Computed values

At the PBEsol on HSE06 geometries level, interstitial O in monoclinic HfO2 (space group P21/c) (charge +1, spin 1/2, about C1 symmetry, nucleus: Hf with 8 O at 2.08 to 2.28 Å, 2.17 Å from the atom with the most spin) (remark: the isotropic part lacks core polarization) shows an A_iso(¹⁷⁷Hf) of -12.6 MHz and a ¹⁷⁷Hf anisotropic hyperfine parameter b (A∥ = a + 2b) of -0.29 MHz.